crystal, system, functional, remark, result
surface reaction Zn(C2H5)2Cl_ads → Zn(C2H5)2_ads + Cl_ads on single-crystal Ru(0001), -, r2SCAN+rVV10//rev-vdW-DF2, the same calculation in rev-vdW-DF2 missed its lab check; a reactant or product has no intact minimum; further bonds break past the saddle, activation barrier relative to the adsorbed reactant 0.13 eV
scission of surface-bound CHCHCHCO into surface-bound CHCHCH and CO on Rh(211), -, optB88-vdW//rev-vdW-DF2, the same calculation in rev-vdW-DF2 missed its lab check, activation barrier relative to the adsorbed reactant 0.57 eV
surface reaction CHCH2CH2C_ads → CCH2CH2C_ads + H_ads on single-crystal Ir(111), -, optB88-vdW//rev-vdW-DF2, the same calculation in rev-vdW-DF2 missed its lab check; the saddle has no imaginary mode on a rigid slab, activation barrier relative to the adsorbed reactant 0.09 eV
surface reaction CFO_ads → CF_ads + O_ads on single-crystal Mo(110), -, rev-vdW-DF2, this method missed its lab check, activation barrier relative to the adsorbed reactant 0.33 eV
formation of CH* and adsorbed atomic carbon from CHC* on silicon-terminated IrSi(011) in the b < a < c cell setting, -, r2SCAN+rVV10//rev-vdW-DF2, "the same calculation in rev-vdW-DF2 missed its lab check; the barrier may be too low, as DFT didn't follow the whole path", activation barrier relative to the adsorbed reactant 2.83 eV
reaction Ni(CH2CHCH2)(Cp)* → Ni(Cp)* + CH2CHCH2* on Al/Ni-terminated NiAl(110) precovered with 2.1 CH2CHCH2 per nm², 0.94 nm² cell, rev-vdW-DF2, this method missed its lab check on clean surfaces' barriers; DFT didn't follow the whole path, activation barrier relative to the adsorbed reactant 1.02 eV; E_TS relative to the gas-phase reactant 0.30 eV
the reaction SiH2OH* → SiHOH* + H* on Si-terminated tetragonal MoSi2(112), -, RPBE//rev-vdW-DF2, "the barrier may be too low, as DFT didn't follow the whole path", activation barrier relative to the adsorbed reactant 0.61 eV
the reaction Mo((CH3)3CNH)(NH2)* → Mo((CH3)3CN)(NH2)* + H* on Mo/N-terminated β-Mo2N(001), -, r2SCAN+rVV10//rev-vdW-DF2, "the same calculation in rev-vdW-DF2 missed its lab check; the program warned about an electronic state; the barrier may be too low, as DFT didn't follow the whole path", activation barrier relative to the adsorbed reactant 0.95 eV
the reaction SiI2OC(CH3)(CHC(CH3)(O))* → acac* + SiI2* on Si-terminated CoSi2(111), acac: acetylacetonate, r2SCAN+rVV10//rev-vdW-DF2, the same calculation in rev-vdW-DF2 missed its lab check, activation barrier relative to the adsorbed reactant 0.93 eV
reaction cyclo[CH2CH2CH2CH2CHCH]* → cyclo[CH2CH2CH2CHCHCH]* + H* on Si-terminated Mo3Si(110), -, RPBE//rev-vdW-DF2, "the reactant is unbound in this method, so this means little", activation barrier relative to the adsorbed reactant 0.86 eV
scission of surface-bound Al(C2H5)2 into surface-bound Al(C2H5) and C2H5 on the Al/Ir termination of IrAl(110), -, optB88-vdW//rev-vdW-DF2, the same calculation in rev-vdW-DF2 missed its lab check, activation barrier relative to the adsorbed reactant 0.34 eV
dissociation of adsorbed PF into adsorbed F and adsorbed P on Si-terminated RhSi(011) with the MnP structure (b < a < c setting), -, RPBE//rev-vdW-DF2, -, activation barrier relative to the adsorbed reactant 0.49 eV
dissociation of adsorbed TiHNF into adsorbed TiHF and adsorbed N on the N/Ti-terminated (100) surface of TiN, -, rev-vdW-DF2, this method missed its lab check, activation barrier relative to the adsorbed reactant 2.94 eV
splitting of chemisorbed Al(C2H5)Cl2 into adsorbed Al(C2H5)Cl and a chlorine adatom on Al-terminated RuAl(100), -, r2SCAN+rVV10//rev-vdW-DF2, the same calculation in rev-vdW-DF2 missed its lab check, activation barrier relative to the adsorbed reactant 0.65 eV; E_TS relative to the gas-phase reactant -1.73 eV
"SiClF2(ads) → SiClF(ads) + F(ads) on NiSi(010) (Ni/Si termination, b < a < c)", -, RPBE//rev-vdW-DF2, -, activation barrier relative to the adsorbed reactant 0.43 eV
Al(C2H5)Cl_ads → Al(C2H5)_ads + Cl_ads on aluminum-terminated theta-phase CuAl2(001), -, rev-vdW-DF2, this method missed its lab check, activation barrier relative to the adsorbed reactant 0.44 eV